When a Ge atom (bonded to 3 Si at 2.38 to 2.42 Å and 1 Ge at 2.43 Å; 3.8 Å from the defect's centre; 0.7 Å into the Si0.5Ge0.5 from the interface) at a Ge vacancy (charge -1; spin moment 1 μB; 3.5 Å into the Si0.5Ge0.5 from the interface) in a stack of coherent epitaxial Si0.5Ge0.5 film on Si(001) is calculated with PBEsol ΔSCF on HSE06 geometries (remark: atoms' shifts narrowly missed their lab check; one small model of the interface), the initial-state part of the Ge 2p shift (relative to the mean line inside the Si0.5Ge0.5 without the defect) is -0.27 eV and the final-state (screening) part of the Ge 2p shift (relative to the mean line inside the Si0.5Ge0.5 without the defect) is -0.05 eV.